Computed values

* cubic Ag1 Te8 V4 (F-43m, No. 216), (001) face, 5.4 Å film: DFT-LDA average DOS within approximately ±0.2 eV of the Fermi level 0.922 states/eV per atom, spin polarization near the Fermi level 58.41 %, largest atomic spin magnetic moment 1.509 μ_B